First-principles data

rhombohedral CdMgS4Zn2 (R3m); r2SCAN (remark: without LO-TO splitting); ω_max(Γ) 383 cm^-1
cubic NiPRh (F-43m); PBEsol (remark: without LO-TO splitting); ω_max(Γ) 355 cm^-1
monoclinic In4O5Te (C2/m); r2SCAN (remark: without LO-TO splitting); ω_max(Γ) 716 cm^-1
rhombohedral AsN6Sb (R3), +0.5% uniaxial strain parallel to [11-20]; r2SCAN (remark: without LO-TO splitting); ω_max(Γ) 892 cm^-1
orthorhombic CaO4Ra3 (Cmmm); PBEsol (remark: without LO-TO splitting); ω_max(Γ) 419 cm^-1
cubic Pt3Rh (Pm-3m); HSE06 (remark: without LO-TO splitting); ω_max(Γ) 208 cm^-1
monoclinic GaInLi2Mg2O6 (C2); PBEsol (remark: without LO-TO splitting); ω_max(Γ) 592 cm^-1
orthorhombic As2In3P2Sb (Amm2); r2SCAN (remark: without LO-TO splitting); ω_max(Γ) 292 cm^-1
tetragonal BeCd4SeTe4 (I-4m2); HSE06 (remark: without LO-TO splitting); ω_max(Γ) 431 cm^-1
orthorhombic I2O4Pb3Se (Amm2); r2SCAN (remark: without LO-TO splitting); ω_max(Γ) 587 cm^-1
SrPbHf2O6 (Imm2), +2% uniaxial strain along [001]; r2SCAN (remark: without LO-TO splitting); ω_max(Γ) 802 cm^-1
monoclinic Ag2SSe3SiZn (Cm), -2.4% (100) biaxial strain, out-of-plane dimension fixed; PET-OMAD-S (machine-learned potential) (remark: without LO-TO splitting); ω_max(Γ) 486 cm^-1